Calculated properties

| formula | symmetry | system | theory | remark | energy required to interchange two atoms on nearby lattice sites [eV] |
|---|---|---|---|---|---|
| Ca2Ti3O8 | No. 12 | Ca–Ti antisite pair, charge: 0 | DFT-r2SCAN | - | 2.45 |
| Sr3Sn2O7 | No. 63 | Sn–Sr antisite pair, charge: 0 | DFT-r2SCAN | - | 3.91 |
| Heusler Ni2HfSn | - | Hf–Sn antisite pair, charge: 0 | DFT-r2SCAN | - | 2.79 |
| YGe3 | No. 63 | Ge–Y antisite pair, charge: 0 | DFT-r2SCAN | ends as another defect, in which an exchanged atom lies far from the site that it was given | 2.79 |
| SrMo2O5(SeO3)2 | No. 2 | Mo–Sr antisite pair, charge: 0 | r²SCAN+rVV10 | - | 3.37 |
| NiTi3S6 | No. 163 | Ni–Ti antisite pair, charge: 0 | DFT-r2SCAN | - | 0.96 |
| C54 TiGe2 | Fddd | Ge and Ti on each other's sites, charge: 0 | DFT-r2SCAN | - | 3.47 |
| Hf6C4As | Cmcm | As and Hf on each other's sites, charge: 0 | DFT-r2SCAN | - | 7.24 |
| ordered Mg0.5Cd0.5S | No. 160 | Cd–Mg antisite pair, charge: 0 | DFT-r2SCAN | - | -0.05 |
| Y3Mg3PdGa2 | No. 189 | Ga–Pd antisite pair, charge: 0 | DFT-r2SCAN | - | 0.48 |
| tetragonal Lu2Ge2O7 | - | Ge–Lu antisite pair, charge: 0 | DFT-r2SCAN | - | 3.75 |
| anti-ThCr2Si2-type La2BiO2 | - | Bi–La antisite pair, charge: 0 | DFT-r2SCAN | - | 7.67 |